Simulation summary

compound  theory  remark  thermochemical threshold at 0 K [eV]
OAc⁻ formation via the gas-phase ion-pair process Pt(OAc) + e → OAc⁻ + Pt⁺ + e  r2SCAN-D4//ωB97X-D3(BJ)  not checked against measurements; includes a large, rough spin-orbit shift  9.23
gas-phase ion-pair formation e⁻ + SnCl3(OSiMe3) → SnCl3⁻ + OSiMe3⁺ (rearranged) + e⁻  B2GP-PLYP-D3(BJ)//ωB97X-D3(BJ)  not checked against measurements  5.76
the gas-phase dissociative ionization e⁻ + Ni(CO)2(PH3) → Ni(CO)(PH3) + CO⁺ + 2 e⁻  CCSD(T)//ωB97X-D3(BJ)  not checked against measurements; some of this molecule's thresholds have a large triples correction  15.51
O⁻ production by DEA to gas-phase MoOF with MoF as the neutral fragment  B2GP-PLYP-D3(BJ)//ωB97X-D3(BJ)  not checked against measurements  5.29
Br⁻ production by DEA to gas-phase NFBr2 with NFBr as the neutral fragment  ωB97M-V//ωB97X-D3(BJ)  not checked against measurements  -2.16
gas-phase dissociative ionization e⁻ + SnH2(NMe2)2 → SnH(NMe2)2 + H⁺ + 2 e⁻  B2GP-PLYP-D3(BJ)//ωB97X-D3(BJ)  not checked against measurements  16.44
gas-phase electron-impact dissociative ionization e + MoO2Br → MoO2⁺ + Br + 2e  PBE0-D3(BJ)//ωB97X-D3(BJ)  not checked against measurements  12.60
the gas-phase ion-pair formation e⁻ + PH(OH) → PH⁺ + OH⁻ + e⁻  CCSD(T)//ωB97X-D3(BJ)  not checked against measurements  12.09
gas-phase ion-pair formation e⁻ + GeMe(OH)2 → Ge(OH)2⁺ + CH3⁻ + e⁻  r2SCAN-D4//ωB97X-D3(BJ)  not checked against measurements  10.63
process e⁻ + GeH3(NH2) → GeH3⁻ + NH2 (DEA, gas phase)  ωB97M-V//ωB97X-D3(BJ)  not checked against measurements  1.89
the gas-phase dissociative ionization e⁻ + SnMeI3 → SnMeI2 + I⁺ + 2 e⁻  B2GP-PLYP-D3(BJ)//ωB97X-D3(BJ)  not checked against measurements  12.84
gas-phase ion-pair formation e⁻ + Mo(NtBu)(OH)2 → Mo(OH)2⁻ + NtBu⁺ (rearranged) + e⁻  ωB97M-V//ωB97X-D3(BJ)  not checked against measurements; a ground state's spin is unsure  9.91